Calculated properties

| crystal | symmetry | case | expt. | method | remark | result |
|---|---|---|---|---|---|---|
| Cu2CdGeSe2Te2 | Fmm2, #42 | - | - | DFT-r2SCAN | - | average DOS within approximately ±0.2 eV of the Fermi level 0.028 states/eV per atom |
| MgTa5O12 | C2 | on the lattice of MgV5O12 | - | DFT-r2SCAN | - | mean nearest-neighbor separation 1.876 Å; avg. 1NN shell distance (Ta site) 1.924 Å |
| ZrSnS2Se2 | C2/m, #12 | - | - | DFT-r2SCAN | - | calculated Eg 0.00 eV |
| Ni3Sn4 | C2/m, #12 | - | band gap = 0 eV (metallic, no gap) | DFT-HSE06 | - | calculated Eg 0.00 eV |
| VFeAs2 | Pmc21 | - | - | DFT-r2SCAN | - | magnetic moment per atom 0.75 μ_B/atom |
| C9H3Cl2NO2S | C2/c, #15 | - | - | HSE06+D3 | - | calculated Eg 3.73 eV |
| CI4 | C2/c, #15 | - | - | DFT (LDA) | - | calculated Eg 0.94 eV |
| Ni3AuIn5Sn3 | Cm, #8 | - | - | DFT-r2SCAN | - | atomic volume 20.6 Å^3/atom |
| TaWCo3Al3 | Pmm2 | - | - | MACE-MPA-0 (machine-learned potential) | - | E_f -0.16 eV/atom |
| CuSn2 | Fm-3m, #225 | - | - | HSE12s | - | atomic volume 22.5 Å^3/atom |
| Sc2MnFeIr2Al2 | P-4m2, #115 | - | - | PET-OMat-S (machine-learned potential) | - | lowest Γ-point phonon frequency excluding acoustic modes (imaginary reported as negative) 70.29 cm-1 |
| V6AgAu | Pm-3, #200 | - | - | DFT (LDA) | doubtful: it includes the strain energy of another functional's geometry | E_f 0.11 eV/atom |
| Mn2IrCo2PdGa2 | P-4m2, #115 | +1.2% biaxial strain in the (001) plane | - | DFT-PBEsol | - | magnetic moment per atom 1.13 μ_B/atom |
| GaIn5As3Sb3 | Pmm2, #25 | +3.6% uniaxial strain along [100], other dimensions held | - | DFT-HSE06 | - | calculated Eg 0.21 eV |
| Pd3FePt4 | P4/mmm | on the lattice of Mn3FePt4 | - | DFT-PBEsol | - | polycrystalline transverse sound velocity 2.062 km s⁻¹; Debye temperature derived from elastic moduli 286.6 K |
| Hf5NbC3 | P31m, #157 | - | - | SCAN+rVV10 | - | average DOS within approximately ±0.2 eV of the Fermi level 0.749 states/eV per atom |
| C2H12F6N6Ti | C2/m | - | - | SevenNet-0+D3(BJ) (machine-learned potential) | - | lowest Γ-point phonon frequency excluding acoustic modes (imaginary reported as negative) 60.68 cm-1 |
| Ge2N2O | Cmc21 | - | - | DFT-r2SCAN | - | calculated Eg 3.33 eV |
| Mg7SnO8 | R-3m, #166 | - | - | DFT-PBEsol | - | hole eff. mass (directional harmonic avg.) 1.351 m₀ |
| ordered LiCNSe0.5S0.5 | P1, #1 | - | - | DFT-r2SCAN | - | atomic volume 21.8 Å^3/atom |
| SnTiO3 | Amm2, #38 | on the lattice of GeTiO3 | - | MS2 | - | hole eff. mass (directional harmonic avg.) 0.413 m₀ |
| HfCoSi | Pnma | - | - | DFT-r2SCAN | - | largest Hf–ligand distance in the first coordination shell 3.335 Å |
| V2CuGa | Ama2 | - | - | MACE-MPA-0 (machine-learned potential) | - | E_f 0.01 eV/atom |
| MgTiF6 | P-31c, #163 | - | - | PET-MAD-S 1.6 (machine-learned potential) | - | E_f -3.77 eV/atom |
| Ni12Ag3Sn | P4/mmm, #123 | - | - | DFT-PBEsol | - | E_f 0.12 eV/atom |
| ordered Pb3Mo0.5W1.5O9 | R3, #146 | - | - | MS0 | doubtful: it includes the strain energy of another functional's geometry | E_f -1.74 eV/atom |
| CoPt2Ni5 | Cmmm, #65 | - | - | EAM (force field) | without LO-TO splitting | top zone-centre optical mode 287 cm-1 |
| YNbGe | I4/mmm, #139 | - | - | MS2 | - | average DOS within approximately ±0.2 eV of the Fermi level 1.068 states/eV per atom |
| WPt6Ga | P4/mmm, #123 | - | - | DFT-r2SCAN | - | bulk elastic modulus 260 GPa |
| Al3Te2Se2 | C2/m, #12 | on the lattice of Sc3Te2Se2 | - | DFT-PBEsol | - | Debye temperature derived from elastic moduli 267.9 K |
| CaBi2TiO6 | R3, #146 | - | - | DFT-PBEsol | - | atomic volume 13.8 Å^3/atom |
| Zn2SO4 | P2/c, #13 | - | - | rev-vdW-DF2 | - | calculated minimum direct band gap 3.078 eV |